DFT results

rev-vdW-DF2//r²SCAN+rVV10 predicts that the reaction Cl* + GeH4 → H* + GeH3Cl on Si(100)-(2×1), with one Cl on each dimer atom (1.18 nm² cell) (remark: not checked against measurements) has a reaction energy from the separated reactants to the adsorbed products of 0.28 eV and an E(separated products) − E(separated reactants) of 0.24 eV.
optB88-vdW//r²SCAN+rVV10 predicts that the reaction O-H* + SiH2I2 → O-SiHI2* + H2 on amorphous SiO2 with a methylated surface, used as a model of SiOCH, having 2.8 Si-CH3 and 1.4 OH per square nanometer (1.45 nm² cell) (remark: not checked against measurements; one patch of a glass that a learned potential made; the slab may have a lower form) has a reaction energy from the separated reactants to the adsorbed products of -1.49 eV, an E(separated products) − E(separated reactants) of -1.43 eV and an energy required to desorb the gaseous product of 0.06 eV.
rev-vdW-DF2//r²SCAN+rVV10 gives the reaction [C6H4S]H* + RuO4 → [C6H4S]ORuO2(OH)* at a full inhibitor layer of benzenethiol (bound by PhSH + NH2* → C6H5S* + NH3; 3.4 per nm²), less one molecule per cell, on amorphous Si3N4 with 4.3×10¹⁴ cm⁻² NH2 and 4.3×10¹⁴ cm⁻² NH (1.16 nm² cell) (remark: not checked against measurements; its edge-sharing tetrahedra may be unusually reactive; one patch of a glass that a learned potential made; the slab has a lower form) a reaction energy from the separated reactants to the adsorbed products of -1.23 eV.
RPBE//rev-vdW-DF2 gives cyclo[CCCHCHCH]* → CHCHCHCC* on Al-terminated Al3Ta(110) (remark: not checked against measurements) a Δ_rE for separately adsorbed species of 0.19 eV.